First-principles data

Formula & Theory & Remark & Thermochemical reaction threshold ΔE(0 K) [eV] \\
\hline
formation of the SiH(OH$_2$)⁺/H⁻ ion pair in electron collisions with free SiH$_2$(OH$_2$) molecules & PBE0-D3(BJ)//ωB97X-D3(BJ) & not checked against measurements & 9.06 \\
gas-phase dissociative electron attachment e⁻ + MoCpMe(CO)3 → MoCp(CO)3 + CH3⁻ & ωB97M-V//ωB97X-D3(BJ) & not checked against measurements & 1.88 \\
the gas-phase dissociative ionization e⁻ + TeH(NHMe) → TeH + NHMe⁺ (rearranged) + 2 e⁻ & PBE0-D3(BJ)//ωB97X-D3(BJ) & not checked against measurements & 7.92 \\
gas-phase dissociative electron attachment e⁻ + SiMe2Ph → SiMe2⁻ + Ph & ωB97M-V//ωB97X-D3(BJ) & not checked against measurements & 2.76 \\
gas-phase dissociative electron attachment e⁻ + SiMeF → SiF + CH3⁻ & ωB97M-V//ωB97X-D3(BJ) & not checked against measurements & 3.23 \\
the gas-phase dissociative ionization e⁻ + AlMe(SH) → AlMe⁺ + SH + 2 e⁻ & r2SCAN-D4//ωB97X-D3(BJ) & not checked against measurements & 10.41 \\
gas-phase negative ion formation via e⁻ + BCl$_2$ → BCl⁻ + Cl & r2SCAN-D4//ωB97X-D3(BJ) & not checked against measurements & 3.70 \\
gas-phase dissociative ionization e⁻ + In(CH2Ph)Cl2 → In(CH2Ph)Cl⁺ + Cl + 2 e⁻ & ωB97M-V//ωB97X-D3(BJ) & not checked against measurements & 10.62 \\